Formula & Symmetry & Case & Theory & Largest principal value of the lattice thermal conductivity tensor at 300 K (HSE06, phonon BTE) [W/m-K] & κ$_L$,avg (300 K, isotopically pure, BTE, HSE06) [W/m-K] & HSE06-BTE ratio of four-phonon to total scattering for heat-conducting modes at T = 300 K [%] & Λ$_{50}$ at 300 K (phonon BTE, HSE06) [nm] & κ$_L$ along a at 300 K (HSE06, BTE) [W/m-K] & b-axis lattice thermal conductivity at 300 K (HSE06, phonon BTE) [W/m-K] \\
\hline
tetragonal CuIn$_3$Sb$_2$Te$_2$ & P$\bar{4}$m2, #115 & temperature: 300 & HSE06 & 7.76 & 6.98 & 17.6 & 102.0 & 7.76 & 7.76 \\